crystal  space group  theory  cohesive energy Ec including the spin-orbit interaction [eV atom⁻¹]  observed
tetragonal K2CaTa2O7  I4/mmm  DFT-r2SCAN  6.19  -
triclinic C20H16Cl2N4O8Pt  P-1  r2SCAN+rVV10  4.79  -
monoclinic Na2TaNbN4  P2/m  DFT-r2SCAN  5.45  -
triclinic C16H26Cl4N2O8Pt  P-1  r2SCAN+rVV10  4.42  -
cubic HfIrZnAl  F-43m  DFT-r2SCAN  5.08  -
monoclinic Ca2AlTaO6  C2/m  DFT-r2SCAN  6.59  -
rhombohedral Li3PtRh3O8  R-3m  DFT-r2SCAN  4.49  -
monoclinic CaPtH3  C2/c  DFT-r2SCAN  3.49  -
OsO2F3  P21/c  r2SCAN+rVV10  4.32  -
rhombohedral Ni2RuIrAl4  R-3m  DFT-r2SCAN  5.26  -
monoclinic Ca2ZnOsO6  P2_1/c  DFT-r2SCAN  5.21  -
monoclinic Li4CuTaO6  C2  DFT-r2SCAN  5.10  -
scheelite-type RbOsO4  -  DFT-r2SCAN  4.71  -
monoclinic ZnPtCl6  C2  r2SCAN+rVV10  2.86  -
trigonal Rb2CuIrCl6  P-3m1  r2SCAN+rVV10  3.41  -
LiLuW2O8  P2/c  DFT-r2SCAN  6.37  -
KOsOF4  C2/m  DFT-r2SCAN  4.38  -
tetragonal Ti2VNiIr2Al2  P-4m2  DFT-r2SCAN  5.68  -
TaNiRhZn  I-4m2  DFT-r2SCAN  5.14  -
trigonal K2Hf(PO4)2  P-3  DFT-r2SCAN  5.70  -
Na4OsO5  I4  DFT-r2SCAN  4.19  -
monoclinic Ta2Si2O8(SO4)  Cc  DFT-r2SCAN  6.26  -
monoclinic NaOsO2F2  P2_1/c  DFT-r2SCAN  4.69  -
cubic ScIrZn4  F-43m  DFT-r2SCAN  3.23  -
Na2CuPt2O6  C2/m  DFT-r2SCAN  4.10  -
TiCoIrSi  F-43m  DFT-r2SCAN  5.87  -
monoclinic Rb2HfSi2O7  P2_1/m  DFT-r2SCAN  6.12  -
tetragonal tungsten trioxide (WO3)  P-42_1m  DFT-r2SCAN  6.32  WO3 (P21/c): cohesive energy = 2439.8 kJ/mol (standard enthalpy of atomisation at 298 K)
tetragonal K2MgWO2(PO4)2  P4_12_12  DFT-r2SCAN  5.46  -
monoclinic YOs3O9  P2_1/m  DFT-r2SCAN  5.75  -
tetragonal HfZrON2  I4mm  DFT-r2SCAN  7.19  -
LaCuTa2O7Cl  P4/mmm  DFT-r2SCAN  6.44  -